Calculated properties

Within r2SCAN+rVV10, Sr6SbP2Cl3 (C2/m) is found to have a mean Bader basin volume V_Bader of Sr of 20.9 Å³, a mean Bader basin volume V_Bader of Sb of 53.2 Å³, a mean Bader basin volume V_Bader of P of 42.9 Å³ and a mean Bader basin volume V_Bader of Cl of 36.6 Å³.